AlCu2ScO4 in P-3m1 / SevenNet-l3i5+D3(BJ) (machine-learned potential) / ΔEf: -2.2 eV/atom